First-principles data

Ba$_{3}$Sn$_{2}$ in P4$_{3}$2$_{1}$2 / DFT-r2SCAN / formation enthalpy -0.8 eV atom⁻¹
Br$_{6}$K$_{2}$Se in Fm-3m / r2SCAN+rVV10 / formation enthalpy -1.0 eV atom⁻¹
ordered In$_{0.5}$Al$_{0.5}$O in R-3m / DFT-r2SCAN / formation enthalpy -2.4 eV atom⁻¹
Ca$_{2}$HgSb in Amm2 / r2SCAN+rVV10 / formation enthalpy -0.9 eV atom⁻¹
CaMgP$_{2}$Sr in Cmc2$_{1}$ / DFT-r2SCAN / formation enthalpy -1.3 eV atom⁻¹
CaPbTi2O6 in Amm2 / DFT-r2SCAN / formation enthalpy -3.0 eV atom⁻¹
Ga2SiO5 in Pnnm / DFT-r2SCAN / formation enthalpy -2.4 eV atom⁻¹
Be$_{4}$LiPd in F-43m / DFT-r2SCAN / formation enthalpy -0.3 eV atom⁻¹
Na$_{2}$S$_{4}$O$_{6}$·2H$_{2}$O in C2 / r2SCAN+rVV10 / formation enthalpy -1.3 eV atom⁻¹ [experimental value: Na2S4O6(H2O)2 (phase not stated): formation enthalpy -550 kcal/mol (298 K)]
MoP3O9 in Cc / r2SCAN+U / formation enthalpy -2.4 eV atom⁻¹
Cs3CoF5 in I4/mcm / DFT-HSE06 / formation enthalpy -2.7 eV atom⁻¹
Al$_{3}$Cs$_{2}$F$_{12}$Na in R-3m / DFT-r2SCAN / formation enthalpy -3.7 eV atom⁻¹